DFT results

Y7Ni2Se2 in No. 44 | GGA-PBEsol | average DOS within approximately ±0.4 eV of the Fermi level 0.896 states/eV per atom
Zr3SnN in No. 63, (100) surface, thickness t = 3.4 Å | vdW-DF2 | E_vac − E_F 3.83 eV
AuCu5Sn3Bi3 in No. 156, Cu-site Fe (site 1 of 5), 1/15 substitution | r²SCAN | average DOS within approximately ±0.4 eV of the Fermi level 0.404 states/eV per atom | spin polarisation near the Fermi level -4.68 % | net spin magnetisation per cell 2.791 μ_B | maximum local spin moment 2.767 μ_B
TiTaMo3 in No. 42, (010) surface, thickness t = 6.8 Å | EAM (force field) | surface energy 1.99 J/m²
La3Co2Si2N3 in I4/mmm, (100) surface, 7.5 Å film | optPBE-vdW | calculated band gap 0.00 eV
Ti7Al6 in R-3m, neutral Ti-on-Al antisite, 52-atom cell | r²SCAN | avg. 1NN radial relaxation around the defect (+ outward, − inward) -0.003 angstrom | largest atomic shift in the host crystal 0.063 angstrom
RhPd8 in No. 139, (110) surface, thickness t = 11.6 Å | HSE (remark: doubtful: it includes the strain energy of another functional's geometry) | surface energy 1.44 J/m²
Fe6Ge2P in No. 189, (10-10) surface, thickness t = 10.9 Å | GGA-PBEsol | surface energy 2.02 J/m²